trigonal Mg2Y3Al (space group P-3m1, no. 164) by SevenNet-l3i5 (machine-learned potential) -> elastic constant C44 12.99 GPa, Poisson's ratio (Hill average) 0.357, longitudinal speed of sound in a polycrystal 4.353 km/s, transverse speed of sound in a polycrystal 2.053 km/s, elastic Debye temperature 232.5 K
cubic Ti6NiAl (space group Pm-3, no. 200) by DFT (LDA) -> density of states within about 0.2 eV of the Fermi level 1.372 states/eV per atom
cubic TiCoP (space group F-43m, no. 216) by DFT-HSE06 -> theoretical smallest direct gap 3.127 eV
hexagonal La2Zn2SiGe (space group P-6m2, no. 187) by DFT-PBEsol -> formation energy -0.69 eV per atom
rhombohedral BiAlO3 (space group R3c, no. 161), -2.4% uniaxial strain along [11-20] by DFT-PBEsol (remark: doubtful) -> hole mass (harmonic mean over directions) 1.658 m_e
orthorhombic BaCaHf2O6 (space group Amm2, no. 38) by DFT-PBEsol -> theoretical smallest direct gap 3.976 eV
orthorhombic Au9CuNi2 (space group Cmmm, no. 65) by EAM (force field) -> bulk modulus 153 GPa
H8Co3P2O12 (space group P21/c) by DFT-HSE06 -> net magnetic moment 0.36 μB per atom
trigonal Ga3AlTeSe3 (space group P3m1, no. 156), at 1 GPa by HSE06+D3 -> theoretical band gap 1.43 eV
α-AgGaO2 by DFT-PBEsol -> mean electron effective mass 0.33 electron masses
orthorhombic MgPbS2 (space group Pmc2_1, no. 26) by DFT-PBEsol -> lowest optical phonon at the zone centre (negative if imaginary) 18.82 cm⁻¹, mean electronic relative permittivity 6.418, long-wavelength refractive index (mean over directions) 2.533
Y4Li2InGa (space group R-3m) by MS0 -> volume 24.5 Å³ per atom
rhombohedral ordered Mg0.25Cd0.75Te (space group R3m, no. 160) by mBJ -> hole mass (harmonic mean over directions) 0.374 m_e
Mn3Al2Si (space group Cmmm) by DFT (LDA) (remark: doubtful: it includes the strain energy of another functional's geometry) -> formation energy -0.19 eV per atom
Na4AuH3 (space group Fmmm) by DFT-PBEsol -> mean electron effective mass 0.35 electron masses
PbSn2HgTe4 (space group P2/m) by DFT-r2SCAN -> volume 31.9 Å³ per atom
trigonal InAl3N2P2 (space group P3m1, no. 156) by DFT-PBEsol -> formation energy -0.44 eV per atom
tetragonal DyCu2Sn2 (space group I4/mmm, no. 139) by PET-OMat-S (machine-learned potential) -> formation energy -0.32 eV per atom
tetragonal Ba2Cu2ZnO2S2 (space group I4/mmm, no. 139) by MACE-MPA-0 (machine-learned potential) (remark: without LO-TO splitting) -> highest zone-center phonon frequency 452 cm⁻¹
tetragonal Au5Mn2Sb (space group I4/mmm, no. 139) by SevenNet-0 (machine-learned potential) -> formation energy -0.03 eV per atom
cubic CaLaAuCd (space group F-43m, no. 216), on the lattice of CaLaAuZn by DFT-PBEsol -> density of states within about 0.2 eV of the Fermi level 0.663 states/eV per atom, mean Fermi velocity 4.312 10⁵ m/s, shear modulus (Hill average) 24.22 GPa, Young's modulus (Hill average) 65.54 GPa, elastic constant C11 95.91 GPa, elastic constant C12 63.56 GPa
tetragonal BaAl2SnO6 (space group P4/mmm, no. 123), at 8 GPa by DFT-r2SCAN -> density of states within about 0.2 eV of the Fermi level 0.096 states/eV per atom
orthorhombic C2H6Cl5SeTa (space group Cmc2_1, no. 36) by HSE06+D3 -> volume 18.0 Å³ per atom
orthorhombic Mg5Zn (space group Amm2, no. 38), +1% biaxial strain in the (100) plane by DFT-r2SCAN -> volume 21.1 Å³ per atom